formula  space group  system  functional  remark  net spin moment of the cell [μB]  largest spin moment on one atom [μB]
Hf₃ZrO₈  Amm2  La atom occupying a Hf lattice site (La_{Hf}) (site 2 of 2), 1 in every 6 substituted  DFT-PBEsol  -  1  0.342
ZrSnGeSi₃N₈  R3m  neutral N-site vacancy (V_{N}) (next to 1 Ge, 2 Si and 1 Zr), supercell of 28 atoms  DFT-PBEsol  -  0.998  0.216
zinc telluride  P6₃mc  neutral Zn-site vacancy (V_{Zn}) (site 2 of 2), supercell of 32 atoms  DFT-r2SCAN  doubtful  0.183  0.030
Mg₂GaAl₃O₈  R3̄m  Ge atom occupying an Al lattice site (Ge_{Al}), 1 in every 6 substituted  DFT-PBE  doubtful  0.360  0.234